| compound | space group | case | method | remark | energy of formation [eV] |
|---|---|---|---|---|---|
| In2PAs | R3m | neutral native indium interstitial, 28-atom cell, from the pure elements | PET-OMat-S (machine-learned potential) | - | 2.47 |
| niobium tungsten titanium oxide (NbWTi2O8) | Cm | neutral oxygen vacancy (site 8 of 8), 36-atom cell, from the pure elements | PBE | doubtful: it includes the strain energy of another functional's geometry | 4.54 |
| ScPb2TaO6 | Amm2 | neutral O vacancy (next to 2 Sc), 30-atom cell, from the pure elements | MACE-MPA-0 (machine-learned potential) | - | 4.79 |
| Ti6Hf2CN7 | I4/mmm | neutral nitrogen vacancy (site 1 of 3), 32-atom cell, from the pure elements | PBEsol | - | 3.30 |
| cadmium zinc oxide (CdZnO2) | P3m1 | neutral cadmium vacancy (site 2 of 3), 36-atom cell, from the pure elements | PET-OMat-S (machine-learned potential) | - | 4.36 |
| AlInAsSb | P3m1 | neutral indium vacancy, 36-atom cell, from the pure elements | MACE-MPA-0 (machine-learned potential) | - | 1.68 |
| NbMo3Se8 | Pmm2 | neutral Mo vacancy (site 3 of 3), 24-atom cell, from the pure elements | r2SCAN+D3(BJ) | - | 5.57 |
| Mg5ZnO6 | Cmmm | neutral O vacancy (site 4 of 4), 24-atom cell, from the pure elements | LDA | doubtful: it includes the strain energy of another functional's geometry | 6.04 |